Computed values

4H-carborundum, Mo_{Si}, 4H polytype, charge -1, spin 3/2, on the quasi-cubic site of Si, about Cs symmetry, nucleus: Si with 4 C at 1.83 to 1.89 Å, 3.12 Å from the atom with the most spin, mean of 2 alike by PBEsol on HSE06 geometries => spin density integrated over the atom's Voronoi cell 0.039 electrons